Calculated properties

- Ca1 Cu1 In4 (P2_1/m, monoclinic): DFT (PBEsol) average DOS within approximately ±0.4 eV of the Fermi level 0.311 states/eV per atom
- HfRuSb (F-43m): DFT-LDA average DOS within approximately ±0.4 eV of the Fermi level 1.049 states/eV per atom
- Ba1 Ge4 Pd6 (P-6m2, hexagonal), neutral germanium-site vacancy (9-fold site), cell size N_atoms = 33: optB88-vdW average DOS within approximately ±0.4 eV of the Fermi level 0.427 states/eV per atom
- Mg5ZnGa6 (Immm), Al substituting for Mg (site 1 of 3), 1 in 15: DFT (PBEsol) average DOS within approximately ±0.4 eV of the Fermi level 0.350 states/eV per atom
- Cu1 Pt3 Y2 (P6_3/mmc, hexagonal), zirconium-on-yttrium substitution, site fraction 1/12: HSEsol average DOS within approximately ±0.4 eV of the Fermi level 0.328 states/eV per atom
- Ni2 Rh1 Ta1 (Amm2, orthorhombic): r2SCAN+SOC average DOS within approximately ±0.4 eV of the Fermi level 0.457 states/eV per atom
- ordered W0.75Mo0.25 (I4/mmm, tetragonal), neutral tungsten-site vacancy (site 3 of 3), cell size N_atoms = 32: MGGAC average DOS within approximately ±0.4 eV of the Fermi level 0.486 states/eV per atom
- C1 N4 V2 W3 (P3m1, trigonal), neutral nitrogen-site vacancy (site 3 of 4), cell size N_atoms = 40: HSE06 hybrid DFT average DOS within approximately ±0.4 eV of the Fermi level 0.161 states/eV per atom